Computed values

compound	case	method	remark	C_Q(⁶⁷Zn) [MHz]
amorphous oxide with a metal composition of In:Ga:Zn = 1:1:4	Zn atom (bonded to 4 O; 3.51 Å from the defect) at interstitial H (charge -1; as H on metal; nearest metals Zn at 1.7 Å, Zn at 1.7 Å, In at 2.8 Å, Ga at 3.0 Å and Zn at 3.4 Å)	LAK on r2SCAN geometries	such values missed their lab check; a learned potential made the glass; usually not the lowest form at this charge	20.5